Ga4PN3 [P-43m], Se substituting for P, 1 in 4 by DFT (r2SCAN) (remark: doubtful: it includes the strain energy of another functional's geometry) → substitution energy E_sub 0.03 eV
Si2CGe [P3m1], N substituting for C (site 3 of 4), 1 in 12 by rev-vdW-DF2 (remark: doubtful: it includes the strain energy of another functional's geometry) → substitution energy E_sub -0.67 eV
ZrPt₃Si₄ [Pm, No. 6], Nb atom occupying a Zr lattice site, -3% biaxial strain in the (001) plane (indexed on the ordered cell), 1 in 4 by DFT-PBE (remark: doubtful: it includes the strain energy of another functional's geometry) → substitution energy E_sub -0.14 eV
tungsten mononitride [P6₃/mmc, No. 194], Nb atom occupying a W lattice site (site 2 of 2), 1/16 substitution by PW91 (remark: doubtful: it includes the strain energy of another functional's geometry) → substitution energy E_sub -2.12 eV
InAl₂N₃ [Cm, No. 8], S atom occupying a N lattice site (site 2 of 6), 1/18 substitution by DFT-PBEsol → substitution energy E_sub 2.77 eV
Ge₂Si [P-1, No. 2], Sn atom occupying a Ge lattice site (site 3 of 4), 1/16 substitution by LAK (remark: doubtful: it includes the strain energy of another functional's geometry) → substitution energy E_sub 0.50 eV
Hf₃Ge₃N₈ [R3, No. 146], S atom occupying a N lattice site (next to 3 Ge), 1/16 substitution by DFT-PBEsol (remark: doubtful: it includes the strain energy of another functional's geometry) → substitution energy E_sub 0.08 eV
Ga₅BAs₆ [Pmm2, No. 25], Se atom occupying an As lattice site (site 4 of 4), 1/12 substitution by MACE-MPA-0 (machine-learned potential) → substitution energy E_sub -0.15 eV
GaVC₂ [P3m1, No. 156], Ge atom occupying a Ga lattice site (4-fold site), 1/8 substitution by DFT-PBEsol (remark: doubtful) → substitution energy E_sub -0.60 eV
Ni₄AuCuSn₂ [R-3m, No. 166], Al atom occupying a Sn lattice site, 1/8 substitution by PET-OMAD-S (machine-learned potential) → substitution energy E_sub -0.77 eV
ScVSe₂Te₂ [P-6m2, No. 187], Sb atom occupying a Se lattice site, 1/8 substitution by PBE+D3(BJ) → substitution energy E_sub 1.43 eV
ordered Ba₀.₅Sr₀.₅TiO₃ [Cm, No. 8], Fe atom occupying a Ti lattice site (site 1 of 2), 1/6 substitution by DFT-PBEsol → substitution energy E_sub 6.40 eV
ordered W₀.₅Mo₀.₅SeTe [P3m1, No. 156], S atom occupying a Se lattice site (next to 3 Mo), 1/8 substitution by optB88-vdW (remark: doubtful: it includes the strain energy of another functional's geometry) → substitution energy E_sub -0.50 eV
BiSb₃STe₅ [R3m, No. 160], Se atom occupying a Te lattice site (site 1 of 5), 1/20 substitution by DFT (LDA) (remark: doubtful: it includes the strain energy of another functional's geometry) → substitution energy E_sub -0.16 eV
Ta₃Nb₂VC₃ [P3m1, No. 156], Ti atom occupying a Nb lattice site (site 1 of 2), 1/8 substitution by DFT-PBEsol → substitution energy E_sub -0.21 eV
C40 CrSi2 [P6222], Nb substituting for Cr, 1 in 9 by SevenNet-l3i5 (machine-learned potential) → substitution energy E_sub 0.36 eV